First-principles data

## alpha-Al2O3 in R-3c, F on O's site next to a vacancy of Al, charge 0, spin 1, about C1 symmetry, nucleus: Al with 6 O at 1.85 to 1.99 Å, 1.86 Å from the atom with the most spin
DD-PBE0 on HSE06 geometries results
²⁷Al nuclear quadrupole coupling constant (NQCC): -2.20 MHz
net spin within the atom's Voronoi cell: -0.004 electrons